{"compound": "Ca2N8Si5", "space_group": "No. 9", "method": "r2SCAN+rVV10", "shear modulus [GPa]": 97, "Young's modulus [GPa]": 245}